r²SCAN predicts that the (112) surface of Cu2ThTi2O7 (P42212) (remark: perhaps lowered by a distortion) has a surface energy per unit area of 1.09 J m-2.

r²SCAN predicts that a (010)-oriented ScFeGe₂ surface (Pbam) has a surface energy per unit area of 1.40 J m-2.

r2SCAN+rVV10 gives a (103)-oriented Ba₄GeTe₂ surface (I-42d) (remark: may be polar) a surface energy per unit area of 0.59 J m-2.

r2SCAN+rVV10 predicts that the (131) surface of RbDy2CuS4 (Cmcm) has a surface energy per unit area of 0.75 J m-2.